Calculated properties

At the PET-MAD-S 1.6+D3(BJ) (machine-learned potential) level, trigonal Hf3S4Se2 [No. 156] shows a bulk modulus B of 31 GPa. According to PBE, HfW3S4O4 [Cmmm] has an atomic volume of 15.2 Å³ per atom. At the PET-OMAD-S (machine-learned potential) level, monoclinic Pt3CoSi4 [No. 11] (+3% isotropic strain within the (010) plane) shows an atomic volume of 14.2 Å³ per atom. At the SCAN level, monoclinic Se3Cl2 [No. 14] (-2.4% uniaxial deformation along [100]) (remark: doubtful) shows a hole effective mass (harmonic mean over directions) of 1.999 m_e. According to PBEsol, tetragonal LaScPb [No. 139] has a density of 7.414 g cm⁻³, an average nearest-neighbor distance of 3.173 angstrom, a cell length a of 4.570 angstrom, a c lattice constant of 16.78 angstrom and an average distance from the Pb site to its 9 nearest neighbors of 3.234 angstrom. According to r2SCAN, HfZr2SnO8 [C222] has a formation energy per atom of -3.30 eV atom⁻¹. According to PBE, Cs6Cr2O5 [Cm] (+1% uniaxial strain along [100]) has a cell length a of 7.784 angstrom, a lattice parameter b of 12.26 angstrom, a c lattice constant of 7.561 angstrom, a density of 4.601 g cm⁻³, an average nearest-neighbor distance of 2.395 angstrom and a shortest center-to-vertex distance in the Cr coordination polyhedron of 1.786 angstrom. According to TPSS, a sheet of MoO3 (+1.6% biaxial strain in its plane) has an ionization potential of 8.67 eV.